First-principles data

According to HSE06+rVV10 on r²SCAN+rVV10 geometries, Ir adatom on free-standing single-layer 1H-MoS2 under 2% biaxial tensile strain, with one S vacancy in the top face and one in the bottom face as close as possible (where it lands, in a periodic sheet of 79 atoms) has a highest occupied molecular orbital (HOMO) energy with respect to the vacuum on the atom's side of the sheet of -5.95 eV and an E_LUMO vs. vacuum level on the side with the atom of -4.83 eV.
At the DD-r²SCAN level, a tin-on-zinc substitution (SnZn) in zinc-blende ZnS in F-43m (net spin 1 μB at charge +1 and 0 μB at charge 0) (remark: such barriers missed their lab check, and real ones can be far lower) shows a classical barrier for electron capture at charge state +1 (configuration-coordinate diagram) of 1.44 eV, a Marcus electron-capture barrier, q = +1 of 0.57 eV, a classical activation energy for hole capture at charge 0, from the CC diagram of 1.20 eV and a ΔEb for h⁺ capture (Marcus), initial charge state 0 of 0.83 eV.